We ran PBE+U on Be3Mn5Co4O16 (space group C2, no. 5) and found that its lattice constant a is 7.900 Å, its lattice constant b is 7.895 Å, its lattice constant c is 8.483 Å and its β of the conventional cell is 90.20 °.
We ran DFT-LDA on Mg3SiTe (space group Pmmm, no. 47) and found that its volume is 25.8 Å³ per atom.
When Ti3VC2N2 (space group Cm, no. 8) ((001)-plane biaxial strain: -3.6%) is calculated with PW91, the density of states within about 0.2 eV of the Fermi level is 0.417 states/eV per atom, the energy relative to the unstrained cell is 51.28 meV/atom and the mean in-plane stress, positive in tension is -24.95 GPa.
When PtCu3Sn4 (space group P2/m, no. 10) ((010)-plane biaxial strain: +2%) is calculated with PET-OMat-S (machine-learned potential), the volume is 20.1 Å³ per atom.
We ran PET-OMat-S (machine-learned potential) on YSc3InN5 (space group R3m, no. 160) and found that its bulk modulus is 179 GPa.
We ran GGA-PBEsol on Ca2ZrPtO6 (space group C2/m, no. 12) and found that its mean distance from the Zr site to its 6 nearest neighbours is 2.097 Å.
When Cs2Al2Br3F3 (space group R3m, no. 160) is calculated with DFT-LDA, the formation energy is -2.27 eV per atom.
We ran SevenNet-l3i5 (machine-learned potential) on Th3Si2 (space group P4/mbm, no. 127) ((100)-plane biaxial strain: +1%) (remark: without LO-TO splitting) and found that its highest zone-center phonon is 302 cm⁻¹.
When MnSiO3 (space group R-3) is calculated with rigid-ion Morse (force field), the lowest optical phonon at the zone centre (negative if imaginary) is 161.8 cm⁻¹.
When MgSnO2 (space group Imma, no. 74) (-2.4% [010] uniaxial strain) is calculated with r2SCAN+D3(BJ), the energy relative to the unstrained cell is 6.703 meV/atom and the uniaxial stress, positive in tension is -5.478 GPa.
We ran GGA-PBE on TlTaO4 (space group Cmc2_1, no. 36) (remark: doubtful) and found that its hole mass (harmonic mean over directions) is 3.685 m_e.
When KMnH3 (space group Pm-3m, no. 221) (non-spin-polarized) is calculated with DFT-LDA (remark: doubtful: it includes the strain energy of another functional's geometry), the energy relative to the ferromagnetic start is 875.6 meV per Mn atom.
We ran GGA-PBE on ScGa3O6 (space group R3, no. 146) and found that its electron effective mass is 0.31 electron masses.
We ran GGA-PBE on ordered Zr0.5Ti0.5Si2 (space group F222, no. 22) (+1.6% [010] uniaxial strain) and found that its longest distance from Ti to its first shell of neighbours is 3.323 Å and its mean transverse strain is -0.138 %.
We ran DFT-LDA on TiTa2NbO8 (space group Immm, no. 71) (remark: doubtful: it includes the strain energy of another functional's geometry) and found that its formation energy is -3.08 eV per atom.
When TiTaW6 (space group Pmmm, no. 47) is calculated with EAM (force field), the volume is 16.2 Å³ per atom.
We ran GGA-PBEsol on MgTi2P2O10 (space group P21/c) (+2.25% shear strain between [010] and [100]) and found that its mean distance to the nearest neighbour is 1.627 Å, its shortest distance from P to its first shell of neighbours is 1.534 Å and its longest distance from P to its first shell of neighbours is 1.548 Å.
When ZrHf2Nb2N5 (space group R3m) (on the lattice of ZrTi2Nb2N5) is calculated with GGA-PBE (remark: doubtful), the density of states within about 0.2 eV of the Fermi level is 0.329 states/eV per atom.
We ran RPBE+D3 on Cs3LuI3Br3 (space group R3m, no. 160) (at 1 GPa) and found that its computed band gap is 4.04 eV.
When SnMoS2Se2 (space group P3m1, no. 156) is calculated with r2SCAN+rVV10 (remark: doubtful: it includes the strain energy of another functional's geometry), the formation energy is -0.47 eV per atom.
We ran GGA-PBEsol on Au2AgIn (space group Pmm2, no. 25) (shear strain of +1.2% between the [001] and [100] directions) and found that its mean distance to the nearest neighbour is 2.869 Å, its shortest distance from Ag to its first shell of neighbours is 2.867 Å and its longest distance from Ag to its first shell of neighbours is 2.959 Å.
When L12 Fe3Al (space group Pm-3m, no. 221) is calculated with GGA-PBEsol, the magnetic moment is 1.68 μB per atom. In the lab, Fe3Al (Fm-3m) shows a saturation moment per atom of 1.3 μB.
When D022 VAl3 is calculated with PW91, the mean Fermi velocity is 2.111 10⁵ m/s.
We ran optB86b-vdW on ordered Si0.5Ge0.5 (space group P6_3/mmc, no. 194) and found that its density of states within about 0.2 eV of the Fermi level is 0.455 states/eV per atom.